Simulation summary

| Compound | System | Method | Remark | Result |
|---|---|---|---|---|
| 4H-SiC (P63mc) with In on 0.781% of the C sites (3.8×10²⁰ cm⁻³) | periodic array of neutral dopants, site beside 4 Si (hexagonal), at the undoped r2SCAN lattice, site symmetry 3m, no spin-orbit coupling | LAK on r2SCAN geometries | not checked against measurements; another form is close in energy, and other methods may prefer it | share of the conduction band edge on In 2.0 %; spin splitting of the conduction band edge (minority minus majority) 0.007 eV |
| O interstitial (O_i) near the interface, o-Hf0.5Zr0.5O2(100) on a-SiO2 | 1.6 Å into the orthorhombic Hf0.5Zr0.5O2 from interface 2, bonded to 2 Hf + 1 O + 1 Zr at charge +2, bonded to 1 Hf + 2 Zr at charge -2 | TASK | one site in one model; a metastable level in HSE06; includes a wider rearrangement of the stack; the defect moves or rebonds away from this site; the same calculation in HSE06 missed its lab check | transition level above valence band of orthorhombic Hf0.5Zr0.5O2 (0/-1) 2.45 eV; transition level above valence band of orthorhombic Hf0.5Zr0.5O2 (-1/-2) 0.91 eV |
| solid Ti(C9H19O4Si2)2(OSiMe3)2 (C9H19O4Si2 has SMILES C[Si](C)(C)OC(=O)C=C([O-])O[Si](C)(C)C) | molecular crystal, space group C2/c, Z = 2 in the primitive cell, hypothetical structure based on the Zr analogue | r2SCAN+rVV10//rev-vdW-DF2 | the same calculation in rev-vdW-DF2 missed its lab check on differences between like compounds; melting and decomposition are ignored | log10 of the vapor pressure in Pa (25 °C) -3.1; log10 of the vapor pressure in Pa (75 °C) 0.2; log10 of the vapor pressure in Pa (125 °C) 2.7; log10 of the vapor pressure in Pa (175 °C) 4.6; sublimation temperature at a vapor pressure of 1 Torr 386 K |
| β-Si3N4(0001) with 6.0 NH2 and 6.0 NH per nm² | C atom (in C4FeO4; bonded to O and Fe; one of 4 alike) of the adsorbed product of the step Fe(CO)5 → Fe(CO)4* + CO, coverage 0.67 per nm² | r2SCAN on r2SCAN+rVV10 geometries | the product may have lower forms | Bader charge of C (ground state) 0.88 e; range of the initial-state C 1s shifts over the like atoms (highest less lowest) 0.45 eV |